Simulation summary

| Crystal | Case | Method | Remark | (+2/+1) charge transition level above the a-Al<sub>2</sub>O<sub>3</sub> VBM [eV] |
|---|---|---|---|---|
| an O vacancy near the interface of amorphous Al2O3 on amorphous SiO2 | 2.1 Å into the amorphous Al2O3 from interface 1, at a site bonded to 3 Al | HISS | one site in one model; a metastable level in HSE06; an unsure charge correction; a lower structure may be missing; the same calculation in HSE06 missed its lab check | 5.13 |